First-principles data

We ran DFT-PBEsol on InGa2AlO6 in Cm and found that its unit cell dimension a is 12.51 Å, its unit-cell edge length b is 3.112 Å, its unit cell dimension c is 5.874 Å, its crystallographic density Dx is 5.613 g/cm³, its mean nearest-neighbour distance is 1.857 Å and its β (conventional cell) is 102.6 degrees.

We ran PBE+D3(BJ) on Mo₃S₇SeW in P3m1, #156 (-1% equibiaxial strain in (0001)) and found that its unit cell dimension a is 3.134 Å, its unit cell dimension c is 24.45 Å, its crystallographic density Dx is 6.189 g/cm³, its mean nearest-neighbour distance is 2.406 Å, its minimum distance from Mo to its nearest neighbors is 2.388 Å and its distance from Mo to its farthest first-shell neighbor is 2.509 Å.

We ran DFT-PBEsol on As₃BiFe₄Li₄ in P4mm, #99 (non-spin-polarized) and found that its unit cell dimension a is 5.409 Å, its unit cell dimension c is 6.204 Å, its crystallographic density Dx is 6.265 g/cm³ and its mean nearest-neighbour distance is 2.477 Å.

When Ga6P3As2Sb in Cm is calculated with DFT-PBEsol, the unit cell dimension a is 13.20 Å, the unit-cell edge length b is 3.977 Å, the unit cell dimension c is 11.24 Å, the crystallographic density Dx is 4.872 g/cm³, the mean nearest-neighbour distance is 2.394 Å and the β (conventional cell) is 115.3 degrees.